Formula  Space group  System  Method  Remark  Result
O vacancy with added N near the amorphous Al2O3/amorphous InGaZnO4 interface  -  5.1 Å deep in a-Al2O3, measured from interface 1  TASK  one site in one model; the same calculation in HSE06 missed its lab check  defect level (+1/0) above EV of a-InGaZnO4 0.32 eV; defect level (0/-1) above EV of a-InGaZnO4 1.32 eV
cubic BAs  F-43m  interstitial Mg, charge +2, no free-carrier scattering, 1e20 defects/cm³  r2SCAN + T-matrix and Boltzmann transport  this method missed its lab check on dopants that give free carriers  average defect scattering rate of 1.5 THz phonons from the force-constant difference alone 0.10 ns⁻¹; average defect scattering rate of 2 THz phonons from the force-constant difference alone 0.36 ns⁻¹; average defect scattering rate of 3 THz phonons from the force-constant difference alone 2.3 ns⁻¹; average defect scattering rate of 4 THz phonons from the force-constant difference alone 13 ns⁻¹; average defect scattering rate of 6 THz phonons from the force-constant difference alone 88 ns⁻¹; average defect scattering rate of 8 THz phonons from the force-constant difference alone 84 ns⁻¹
AlMe2Cl adsorbed on Cu(100), with half a layer of Cl in fourfold hollows (c(2×2))  -  adsorbed as the whole molecule, 0.99 per square nanometre  r2SCAN+rVV10  -  net Bader charge of the adsorbate 0.02 e; change in work function on adsorption (ΔΦ) 0.37 eV
one Pd atom on free-standing pristine monolayer 1T-HfSe2  -  -  r2SCAN+rVV10  this method missed its lab check; may not be converged  transition-state energy relative to the isolated atom, for passage through the sheet -1.60 eV; relative energy of the pass-through transition state (zero: Pd atom in its bulk) 2.84 eV